[r²SCAN] C36 Fe2Sc (remark: without LO-TO splitting): highest zone-center phonon frequency = 309 cm-1
[r²SCAN+rVV10] ordered Hg0.5Zn0.5Se (Pna21): rms displacement at 298 K (Se, a) = 0.126 Å, rms displacement at 298 K (Se, b) = 0.123 Å, rms displacement at 298 K (Se, c) = 0.124 Å